DFT results

crystal; symmetry; case; method; calculated Eg (direct) [eV]; expt.
Hf3ZrSe8; -; sheet, +2.25% biaxial strain in its plane; r2SCAN; 1.217; -
Ba2ZrTiO6; P4/mmm; started as Pmm2; r2SCAN; 2.705; -
CuAu-ordered Ga2PAs; -; -3% biaxial strain in the (001) plane; PBE+SOC; 0.885; GaP0.5As0.5 (alloy, F-43m): smallest direct gap 2.04 eV (polycrystal, 1e+17 carriers per cm³, 300 K, electroreflectance)
RbYHf2O6; P4/mmm; on the lattice of KYHf2O6; HSE06@PBE; 5.188; -
hafnium zirconate; R-3m; at 6 GPa; HSE06@PBE; 5.631; -
CsCu3S2; C2/m; -; HSE06; 1.802; -
Ga2AlSb3; I-4m2; -1% biaxial strain in the (001) plane; HSE06@PBE; 1.162; -
wurtzite gallium mononitride; -; +1.5% biaxial strain in the (0001) plane; PBE; 1.539; unstrained GaN (P63mc): band gap 3.4 eV (bulk)
La8N4Te3Se3; Pm; -; PBE0@PBE; 2.077; -
Na6Cl5I; Cmmm; +1% biaxial strain in the (001) plane; PBEsol; 4.414; -
Ge3Si3N8; Imm2; -3% uniaxial strain along [100]; HSE06@PBE; 3.461; -
hafnium germanate; C2/m; -; HSEsol; 5.506; -
KScTi2O6; Pmm2; at 15 GPa; PBE; 3.204; -
HfTiZr2O8; I-42m; -; GW (G0W0 from PBE); 5.461; -
WMoSe3Te; P3m1; -; PBE+rVV10L; 1.342; -
B2NP; P-6m2; at 3 GPa; r²SCAN+D3(BJ); 0.540; -
macedonite (lead titanium oxide); -; -1.5% biaxial strain in the (110) plane; PBE; 1.976; -
LaBiAl2O6; I-42m; -; HSE06@PBE; 4.176; -
PbHgS2; P3m1; -; HSE06@PBE; 1.679; -
Sn4Ge4Se7Te; Pm; +1% uniaxial strain along [100]; HSE06@PBE; 1.137; -
bismuth indate; Pnma; -; PBEsol; 2.345; -
HfZr3Se8; P-43m; at 2 GPa; GFN1-xTB (tight binding); 0.452; -
Hf2SnSiO8; I-4m2; -1% biaxial strain in the (001) plane; LDA; 3.483; -
tellurium-I; -; +1% uniaxial strain along [1-100], other dimensions held; B3LYP; 0.667; unstrained Te (P3121): band gap 0.34 eV (300 K)